{"compound": "TiAgZn3P4", "space_group": "P-43m, #215", "system": "carbon atom occupying a phosphorus lattice site, 1 out of 16", "method": "DFT-r2SCAN", "substitution energy [eV]": 2.86}
{"compound": "Hg2Zn4Se3Te3", "space_group": "P3m1, #156", "system": "bismuth atom occupying a tellurium lattice site (site 2 of 3), 1 out of 9", "method": "DFT-PBEsol", "substitution energy [eV]": 1.44}
{"compound": "GeSb2Se4", "space_group": "R3m", "system": "In substituting for Ge, 1 in 4", "method": "DFT (LDA)", "remark": "doubtful: it includes the strain energy of another functional's geometry", "substitution energy [eV]": -0.38}
{"compound": "PbAs2O6", "space_group": "P-31m, #162", "system": "tin atom occupying an arsenic lattice site, 1 out of 6", "method": "SevenNet-l3i5 (machine-learned potential)", "substitution energy [eV]": -0.17}
{"compound": "TaSi5C6", "space_group": "P3m1, #156", "system": "phosphorus atom occupying a carbon lattice site (site 3 of 6), 1 out of 24", "method": "PET-OMat-S (machine-learned potential)", "substitution energy [eV]": 1.34}
{"compound": "cubic perovskite strontium metasilicate", "system": "antimony atom occupying a silicon lattice site, 1 out of 8", "method": "PET-OMat-S (machine-learned potential)", "substitution energy [eV]": 4.91}
{"compound": "Zr2CSn MAX phase", "space_group": "P63/mmc", "system": "Cl substituting for C, 1 in 8", "method": "DFT-PBEsol", "remark": "doubtful: it includes the strain energy of another functional's geometry", "substitution energy [eV]": 1.29}
{"compound": "Hf3NbC4", "space_group": "R-3m, #166", "system": "sulfur atom occupying a carbon lattice site (next to 6 Hf), 1 out of 16", "method": "AM05", "remark": "doubtful: it includes the strain energy of another functional's geometry", "substitution energy [eV]": -0.44}
{"compound": "ScInAlN3", "space_group": "P3m1, #156", "system": "zirconium atom occupying an indium lattice site, 1 out of 4", "method": "DFT-r2SCAN", "remark": "doubtful: it includes the strain energy of another functional's geometry", "substitution energy [eV]": -3.35}
{"compound": "Ga2AlAs3", "space_group": "P6_3mc, #186", "system": "indium atom occupying a gallium lattice site (site 2 of 2), 1 out of 12", "method": "SevenNet-0 (machine-learned potential)", "substitution energy [eV]": 0.33}
{"compound": "Ag9In2Sn", "space_group": "P2/m, #10", "system": "copper atom occupying a silver lattice site (site 4 of 4), 1 out of 18", "method": "DFT-r2SCAN", "substitution energy [eV]": 0.36}
{"compound": "SrBe3O4", "space_group": "P-62c, #190", "system": "barium atom occupying a strontium lattice site, 1 out of 6", "method": "DFT-PBEsol", "remark": "doubtful: it includes the strain energy of another functional's geometry", "substitution energy [eV]": 0.24}
{"compound": "Ti4GeC3", "space_group": "P-43m, #215", "system": "antimony atom occupying a germanium lattice site, 1 out of 4", "method": "r2SCAN+rVV10", "remark": "doubtful: it includes the strain energy of another functional's geometry", "substitution energy [eV]": -0.14}
{"compound": "SiC2N4", "space_group": "Pn-3m", "system": "Al substituting for C, 1 in 8", "method": "DFT-PBE", "substitution energy [eV]": 2.52}
{"compound": "ordered Ta0.6Nb0.4", "space_group": "C2/m, #12", "system": "molybdenum atom occupying a tantalum lattice site (site 2 of 2), 1 out of 15", "method": "DFT (LDA)", "substitution energy [eV]": -0.27}
{"compound": "GeSiN2O", "space_group": "Cm, #8", "system": "chlorine atom occupying an oxygen lattice site (next to 2 Ge), 1 out of 6", "method": "WC", "remark": "doubtful: it includes the strain energy of another functional's geometry", "substitution energy [eV]": 3.89}